First-principles data

BCl3 on β-Si3N4(10-10) with surface coverages of 4.5 NH2/nm² and 4.5 NH/nm², associative (non-dissociative) adsorption at 0.76 nm⁻²; r2SCAN+rVV10; deformation energy of the surface: 0.65 eV; deformation energy of the adsorbate: 1.74 eV; interaction energy of the deformed adsorbate and surface: -4.14 eV; nonlocal dispersion term of the adsorption energy: -0.34 eV; zero-point energy change on adsorption: 0.03 eV; highest harmonic wavenumber of the adsorbate: 923 cm-1
SiMe4 adsorbed on bare rutile SnO2(110), associative (non-dissociative) adsorption at 0.78 nm⁻²; r2SCAN+rVV10; deformation energy of the surface: 0.11 eV; deformation energy of the adsorbate: 0.18 eV; interaction energy of the deformed adsorbate and surface: -1.46 eV; nonlocal dispersion term of the adsorption energy: -0.46 eV
Sn(NMe2)4 adsorbed on fluorinated bixbyite In2O3(111), with 3.4 bridging F per nm², associative (non-dissociative) adsorption at 0.56 nm⁻²; r2SCAN+rVV10 (remark: a bond of the surface opens); deformation energy of the surface: 1.18 eV; deformation energy of the adsorbate: 1.09 eV; interaction energy of the deformed adsorbate and surface: -5.21 eV; nonlocal dispersion term of the adsorption energy: -0.98 eV
CH4 adsorbed on hydroxylated α-Al2O3(0001), with 5.1 terminal OH and 5.1 bridging OH per nm², coverage 0.73 per nm², intact; r2SCAN+rVV10; deformation energy of the surface: 0.00 eV; deformation energy of the adsorbate: 0.00 eV; interaction energy of the deformed adsorbate and surface: -0.16 eV; nonlocal dispersion term of the adsorption energy: -0.08 eV; zero-point energy change on adsorption: 0.03 eV; highest harmonic wavenumber of the adsorbate: 3131 cm-1
MgCp2 adsorbed on bare wurtzite ZnO(10-10), associative (non-dissociative) adsorption at 0.75 nm⁻²; r2SCAN+rVV10 (remark: partly dissociated, with a bond stretched by over 18%); deformation energy of the surface: 1.45 eV; deformation energy of the adsorbate: 2.82 eV; interaction energy of the deformed adsorbate and surface: -7.49 eV; nonlocal dispersion term of the adsorption energy: -0.74 eV
SiF2 adsorbed on clean cubic TaN(100) (distorted), associative (non-dissociative) adsorption at 0.65 nm⁻²; r2SCAN+rVV10 (remark: the thin slab distorts; the surface is metastable, as it has a lower form; a bond of the surface opens); deformation energy of the surface: 2.33 eV; deformation energy of the adsorbate: 0.10 eV; interaction energy of the deformed adsorbate and surface: -7.47 eV; nonlocal dispersion term of the adsorption energy: -0.22 eV; zero-point energy change on adsorption: 0.11 eV; highest harmonic wavenumber of the adsorbate: 1058 cm-1
[(CH3)3Si]2NH adsorbed on clean Cu(100), associative (non-dissociative) adsorption at 0.99 nm⁻²; r2SCAN+rVV10; deformation energy of the surface: 0.00 eV; deformation energy of the adsorbate: 0.05 eV; interaction energy of the deformed adsorbate and surface: -0.88 eV; nonlocal dispersion term of the adsorption energy: -0.60 eV
Si2Cl6 adsorbed on Si(111), with one Cl on each top Si atom, coverage 0.87 per nm², intact; r2SCAN+rVV10; deformation energy of the surface: 0.00 eV; deformation energy of the adsorbate: 0.00 eV; interaction energy of the deformed adsorbate and surface: -0.36 eV; nonlocal dispersion term of the adsorption energy: -0.28 eV
CHF3 on GaN(0001) where each top Ga atom carries either OH (three in four) or H2O (one in four), associative (non-dissociative) adsorption at 0.95 nm⁻²; r2SCAN+rVV10 (remark: the slab has an unscreened polarization field; the surface is metastable, as it has a lower form); deformation energy of the surface: 0.13 eV; deformation energy of the adsorbate: 0.01 eV; interaction energy of the deformed adsorbate and surface: -0.47 eV; nonlocal dispersion term of the adsorption energy: -0.15 eV; zero-point energy change on adsorption: 0.02 eV; highest harmonic wavenumber of the adsorbate: 3126 cm-1
Ti(OiPr)4 adsorbed on bare MgO(100), associative (non-dissociative) adsorption at 0.57 nm⁻²; r2SCAN+rVV10; deformation energy of the surface: 0.88 eV; deformation energy of the adsorbate: 2.61 eV; interaction energy of the deformed adsorbate and surface: -6.04 eV; nonlocal dispersion term of the adsorption energy: -1.02 eV
WF6 adsorption complex on clean Nb(110), associative (non-dissociative) adsorption at 0.81 nm⁻²; r2SCAN+rVV10 (remark: partly dissociated, with a bond stretched by over 18%; at best metastable, as a reacted form is lower in r2SCAN+rVV10); deformation energy of the surface: 0.33 eV; deformation energy of the adsorbate: 4.94 eV; interaction energy of the deformed adsorbate and surface: -8.43 eV; nonlocal dispersion term of the adsorption energy: -0.48 eV
CHF3 adsorbed on bare InP(110), coverage 0.68 per nm², intact; r2SCAN+rVV10; deformation energy of the surface: 0.01 eV; deformation energy of the adsorbate: 0.02 eV; interaction energy of the deformed adsorbate and surface: -0.39 eV; nonlocal dispersion term of the adsorption energy: -0.15 eV; zero-point energy change on adsorption: 0.01 eV; highest harmonic wavenumber of the adsorbate: 3117 cm-1
atomic N adsorbed on fluorinated anatase TiO2(001), with 4.7 terminal F per nm², coverage 0.78 per nm²; r2SCAN+rVV10 (remark: the real surface's reconstruction is left out; a bond of the surface opens); deformation energy of the surface: 3.13 eV; interaction energy of the deformed adsorbate and surface: -4.96 eV; nonlocal dispersion term of the adsorption energy: -0.13 eV; zero-point energy change on adsorption: 0.11 eV; highest harmonic wavenumber of the adsorbate: 1239 cm-1
O3 on the SrO-terminated, hydroxylated tetragonal SrTiO3(001) surface (3.3 nm⁻² OH bridging two Sr atoms, 3.3 nm⁻² lattice OH), associative (non-dissociative) adsorption at 0.83 nm⁻²; r2SCAN+rVV10 (remark: the gap nearly closes, so it's sensitive to the cell and method; the real surface's reconstruction is left out; the surface is metastable, as it has a lower form; at best metastable, as a reacted form is lower in r2SCAN+rVV10); deformation energy of the surface: 0.47 eV; deformation energy of the adsorbate: 0.19 eV; interaction energy of the deformed adsorbate and surface: -1.68 eV; nonlocal dispersion term of the adsorption energy: -0.19 eV; zero-point energy change on adsorption: 0.02 eV; highest harmonic wavenumber of the adsorbate: 1064 cm-1
(benzene)(1,3-cyclohexadiene)ruthenium adsorbed on bare RuAl(110), associative (non-dissociative) adsorption at 1.00 nm⁻²; r2SCAN+rVV10 (remark: partly dissociated, with a bond stretched by over 18%; at best metastable, as a reacted form is lower in r2SCAN+rVV10); deformation energy of the surface: 0.83 eV; deformation energy of the adsorbate: 6.50 eV; interaction energy of the deformed adsorbate and surface: -10.53 eV
MoCl5 adsorption complex on clean Ti(0001), associative (non-dissociative) adsorption at 0.84 nm⁻²; r2SCAN+rVV10 (remark: the slab's magnetism is unchecked; the slab's magnetism is probably much exaggerated; at best metastable, as a reacted form is lower in r2SCAN+rVV10); deformation energy of the surface: 0.39 eV; deformation energy of the adsorbate: 2.09 eV; interaction energy of the deformed adsorbate and surface: -11.34 eV; nonlocal dispersion term of the adsorption energy: -0.74 eV; zero-point energy change on adsorption: 0.02 eV; highest harmonic wavenumber of the adsorbate: 335 cm-1
BCl3 on AlN(10-10) (F on every top Al, H on every top N, one each), associative (non-dissociative) adsorption at 1.08 nm⁻²; r2SCAN+rVV10 (remark: at best metastable, as a reacted form is lower in r2SCAN+rVV10); deformation energy of the surface: 0.01 eV; deformation energy of the adsorbate: 0.01 eV; interaction energy of the deformed adsorbate and surface: -0.50 eV; nonlocal dispersion term of the adsorption energy: -0.28 eV; zero-point energy change on adsorption: 0.01 eV; highest harmonic wavenumber of the adsorbate: 968 cm-1
SiMe3Cl adsorbed on GaAs(100)-(2×2), ending in As dimers with one H each, associative (non-dissociative) adsorption at 0.78 nm⁻²; r2SCAN+rVV10; deformation energy of the surface: 0.01 eV; deformation energy of the adsorbate: 0.01 eV; interaction energy of the deformed adsorbate and surface: -0.46 eV; nonlocal dispersion term of the adsorption energy: -0.33 eV